layered hexagonal (held flat) Al0.75Sc0.25N with Hf on 6.25% of the cation sites and compensating vacancies on 2.08% of the cation sites, clamped to the wurtzite phase's (0001) plane at -3% biaxial strain, one quasi-random Al32Sc12Hf3N48 cell; LDA (remark: not checked against measurements); unit-cell parameter a 3.160 Å; lattice parameter c 4.575 Å
amorphous indium-zinc oxide (5:1 In:Zn), O atom (bonded to 3 In and 1 Zn; 3.83 Å from the defect) at interstitial H (charge +1; as a hydroxyl; nearest metals In at 2.5 Å, In at 2.6 Å, In at 2.7 Å, In at 2.8 Å and In at 3.2 Å); r2SCAN (remark: such values missed their lab check; a learned potential made the glass); ¹⁷O quadrupolar coupling constant C_Q 2.88 MHz; EFG asymmetry parameter η 0.72
gas-phase dissociation Cu(nacnac)(SMe2)⁻ (in loosely held pieces) → Cu(SMe2) + nacnac⁻, nacnac: N,N'-dimethyl-2,4-pentanediiminato; ωB97M-V//ωB97X-D3(BJ) (remark: not checked against measurements; the ion is at best metastable; a dipole-bound anion wouldn't show in this basis); dissociation energy D_0 1.49 eV
C-type yttria, V_O-mediated Cl_O diffusion, path: the lowest for long-range travel, charge +1; PBEsol (remark: a change of spin could lower the barrier; a rival form or path lies close; not checked against measurements); migration volume (positive if pressure raises the barrier) 1.8 Å^3; lowest slope of migration energy vs. tensile biaxial strain in the (001) plane among hop orientations -87 meV/%; strain derivative of the migration barrier for biaxial strain in the (001) plane (tensile positive), maximum over orientations 51 meV/%; (∂E_m/∂ε)_min over orientations, uniaxial stress along [110], tension positive -91 meV/%; highest change in migration barrier per unit tensile strain over all orientations, uniaxial stress along [110] 80 meV/%
iridium (space group #225), (111) cleavage with Sn replacing Ir atoms at the fracture plane, 3.91 Sn per nm² or 1 per 4 primitive cells of the plane, neutral cell, cut between atomic planes 2.22 Å apart; RPBE on rescaled r²SCAN geometries (remark: not checked against measurements); change in the work of rigid separation from the pure host value, per tin atom -1.15 eV; peak cohesive stress in unrelaxed cleavage, approximated by the stress at r2SCAN's peak-stress opening 30.8 GPa; relative shift of the maximum traction from the pure-crystal value, estimated at the opening of maximum traction in r2SCAN -17.3 %
near-interface N vacancy in Si3N4/GaN(1-100), 1.3 Å into the amorphous Si3N4 from interface 2, at a site bonded to 3 Si; HSE06 (remark: one site in one model; the defect moves or rebonds away from this site; not converged with the cell's size; this method missed its lab check; includes rebonding); mass-weighted distortion ΔQ (+3/+1) 12.4 amu^½ Å
amorphous indium-gallium oxide (1:5 In:Ga), O atom (bonded to 2 In and 1 Ga; 3.18 Å from the defect) at interstitial H (charge -1; as a hydroxyl; nearest metals Ga at 2.4 Å, Ga at 2.7 Å, In at 2.7 Å, Ga at 2.8 Å and In at 3.2 Å); LAK on r²SCAN geometries (remark: such values missed their lab check; a learned potential made the glass; it may ionize in a larger cell; metals trap two of the electrons, and in HSE06 such forms are almost never as stable as charge +1); ¹⁷O quadrupolar coupling constant C_Q 4.28 MHz
fluorinated β-Ga2O3(010), with 2.9 terminal F and 8.7 bridging F per nm², band of the antisymmetric Ga-F stretch of F bonded to two Ga (4 modes per cell), 1.4 nm² cell; r²SCAN+rVV10 (remark: such values missed their lab check in r2SCAN+rVV10; noisy force constants); intensity-weighted harmonic frequency ΣI_iω_i/ΣI_i 549 cm-1